compound & space group & case & theory & result \\
\hline
O$_{6}$SnSr$_{2}$Ti & P2$_{1}$/c & - & G0W0@r²SCAN & calculated band gap by G0W0 to which the spectrum is moved 5.28 eV; calculated band gap by G0W0 5.28 eV \\
KLaO$_{6}$Ti$_{2}$ & R3 & - & DFT-r2SCAN & calculated band gap 2.69 eV \\
Li$_{2}$PtSn & F$\bar{4}$3m & - & DFT-r2SCAN & share of sunlight that a flat surface absorbs 22 %; plasmonic quality −ε1/ε2 at 633 nm 4.20; reflectance at 633 nm 88 %; transmittance of daylight through a film 10 nm thick 67 %; contrast of the reflectance between polarisations at 633 nm 0 points; mean ε2 of the transitions between bands from 800 to 2500 nm 16.4 \\
Ag$_{2}$Hg$_{3}$Y$_{3}$ & P$\bar{6}$2m & - & r²SCAN+rVV10 & highest plasma frequency 5.82 eV; ratio of the highest to the middle plasma frequency 1.5 \\
Rb$_{2}$Sb$_{2}$Sn & Ibam & temperature: 300 & Boltzmann equation in PET-MAD, on a structure that the potential relaxed and DFT didn't & mean lattice thermal conductivity at 300 K by the Boltzmann equation in a learned potential 0.72 W/(m K); lattice thermal conductivity in its best direction at 300 K by the Boltzmann equation in a learned potential 1.04 W/(m K); lattice thermal conductivity in its worst direction at 300 K by the Boltzmann equation in a learned potential 0.55 W/(m K); ratio of the best direction's lattice thermal conductivity to the worst's at 300 K by the Boltzmann equation in a learned potential 1.90; mean lattice thermal conductivity with one isotope of each element at 300 K by the Boltzmann equation in a learned potential 0.74 W/(m K); mean width of the phonons, as a share of their frequency, at 300 K by the Boltzmann equation in a learned potential 2.7 % \\
vacancy-ordered double perovskite Rb2PtBr6 & Fm-3m & - & r²SCAN with spin-orbit coupling & spin splitting at the conduction edge in r2SCAN 0.000 meV; spin splitting at the valence edge in r2SCAN 0.000 meV; split-off energy of the valence edge in r2SCAN 0.284 eV; linear coefficient of the conduction edge's spin splitting in r2SCAN 0.00 eV Å; linear coefficient of the valence edge's spin splitting in r2SCAN 0.00 eV Å \\
Cl$_{6}$Cs$_{2}$CuH & C2/m & - & DFT-HSE06 & calculated band gap 1.68 eV \\
alpha-zirconium nitride iodide & Pmmn & - & r²SCAN+rVV10 & volume 24.3 Å³ per atom \\
B$_{4}$Lu$_{3}$Mg$_{2}$Y & P$\bar{3}$m1 & - & DFT-r2SCAN & density 6.77 g/cm³; energy above competing phases 83 meV/atom; cohesive energy 4.94 eV/atom; states at Fermi level 0.54 per eV per atom \\
BaPr$_{2}$S$_{8}$Zn$_{4}$ & P2/m & - & DFT-r2SCAN & shear modulus 25.2 GPa; Young's modulus 65.1 GPa \\
defect chalcopyrite zinc indium telluride & - & - & DD-RSH-CAM with spin-orbit coupling & calculated excess of the least direct gap over the band gap by DD-RSH-CAM 0.00 eV \\
L12 LuPt3 & Pm-3m & - & DFT-r2SCAN & density 18.98 g/cm³; energy above competing phases -173 meV/atom; cohesive energy 6.46 eV/atom; states at Fermi level 0.74 per eV per atom \\
N$_{4}$RaV$_{2}$ & I4/mmm & - & DFT-r2SCAN & magnetic moment 0.00 μB per atom \\
AlBaPt & P2$_{1}$3 & - & DFT-r2SCAN & width of the hyperbolic range of photon energy 0.00 eV; chroma C* 15; lightness L* 75; redness a* -12; yellowness b* 9; least plasma energy over polarisations 3.08 eV \\
BaCu2As2 & P4/nmm & - & DFT-r2SCAN & magnetic moment 0.00 μB per atom \\
BiLi$_{2}$Sn & P4/mmm & - & r²SCAN+rVV10, for the best-conducting or the mean polarisation & energy of the lowest plasmon for the best-conducting or the mean polarisation 12.97 eV \\